Calculated properties

- NbC (space group Immm): MS0 near-Fermi-level density of states (DOS, window half-width ≈ 0.4 eV) 0.350 states/eV per atom
- triclinic C12H12Br2Cl2AuN2 (space group P-1), uniaxially strained by +1.2% along [100]: r²SCAN+rVV10 near-Fermi-level density of states (DOS, window half-width ≈ 0.4 eV) 0.091 states/eV per atom, strain energy 0.068 meV atom⁻¹, σ (uniaxial, tension positive) 0.116 GPa
- W7Co6 (space group R-3m), +1.2% biaxial strain in the (10-10) plane: r²SCAN near-Fermi-level density of states (DOS, window half-width ≈ 0.4 eV) 0.829 states/eV per atom, strain energy 5.491 meV atom⁻¹, mean in-plane normal stress in the tension-positive convention 5.827 GPa
- tetragonal MnGaSn (space group I4/mmm), opposite spins on successive (110) layers: r²SCAN near-Fermi-level density of states (DOS, window half-width ≈ 0.4 eV) 0.457 states/eV per atom, maximum spin magnetic moment on a single atom 3.600 μB, total energy relative to the ferromagnetically initialized calculation 43.95 meV per Mn atom
- orthorhombic AgCuHgGeSe4 (space group Ama2), uniaxially strained by +2.4% along [100], zero transverse strain: PBEsol near-Fermi-level density of states (DOS, window half-width ≈ 0.4 eV) 0.425 states/eV per atom, strain energy 4.017 meV atom⁻¹, σ (uniaxial, tension positive) 2.248 GPa
- orthorhombic HfTiPd2Ni2Al2 (space group Pmn2_1), (001)-plane biaxial strain: -1%: r²SCAN near-Fermi-level density of states (DOS, window half-width ≈ 0.4 eV) 0.637 states/eV per atom, strain energy 1.156 meV atom⁻¹, mean in-plane normal stress in the tension-positive convention -1.089 GPa
- Sr2NiO2Cl2 (space group I4/mmm), spins ferromagnetic: r²SCAN near-Fermi-level density of states (DOS, window half-width ≈ 0.4 eV) 0.244 states/eV per atom, spin polarization near E_F -58.71 %, maximum spin magnetic moment on a single atom 1.034 μB
- monoclinic Ag2NiAu9 (space group C2/m): HSE06 near-Fermi-level density of states (DOS, window half-width ≈ 0.4 eV) 0.292 states/eV per atom
- rhombohedral Ag5PdAl9 (space group R3), +3.6% equibiaxial strain in (10-10), other strain components zero: r²SCAN near-Fermi-level density of states (DOS, window half-width ≈ 0.4 eV) 0.293 states/eV per atom, strain energy 30.01 meV atom⁻¹, mean in-plane normal stress in the tension-positive convention 6.890 GPa
- tetragonal Cs2CrClBr5 (space group I4mm), NSP calculation: PBEsol near-Fermi-level density of states (DOS, window half-width ≈ 0.4 eV) 0.906 states/eV per atom, energy relative to the FM-initialized state 886.2 meV per Cr atom
- orthorhombic HfPt6Al (space group Amm2): LDA near-Fermi-level density of states (DOS, window half-width ≈ 0.4 eV) 0.464 states/eV per atom
- hexagonal La12PdAuIn4 (space group P-62m), (0001)-plane biaxial strain: -2.25%: PBEsol near-Fermi-level density of states (DOS, window half-width ≈ 0.4 eV) 1.209 states/eV per atom, mean in-plane normal stress in the tension-positive convention -1.165 GPa
- monoclinic Nb3Mo2CrC2N4 (space group Cm): r²SCAN near-Fermi-level density of states (DOS, window half-width ≈ 0.4 eV) 0.363 states/eV per atom
- tetragonal FePdSb (space group P4/nmm), 90° spin spiral: HSE06 near-Fermi-level density of states (DOS, window half-width ≈ 0.4 eV) 0.376 states/eV per atom, maximum spin magnetic moment on a single atom 3.146 μB
- monoclinic Mo16AgAu (space group C2/m): r²SCAN near-Fermi-level density of states (DOS, window half-width ≈ 0.4 eV) 0.817 states/eV per atom
- tetragonal UPt2Ge2 (space group I4/mmm): PBEsol+SOC near-Fermi-level density of states (DOS, window half-width ≈ 0.4 eV) 1.473 states/eV per atom, maximum spin magnetic moment on a single atom 1.851 μB, maximum absolute m_orb over all atomic sites 2.637 μB